Computed values

Formula, Symmetry, Theory, E_f [eV atom⁻¹]
C2S3SeY6, "C2/m, #12", r2SCAN, -1.76
RuRh2Pt, I-4m2, r2SCAN, 0.01
CdCoLa2O6, "R-3, #148", r²SCAN+U, -2.46
Ba2PtSr2, "C2/m, #12", r²SCAN+rVV10, -0.42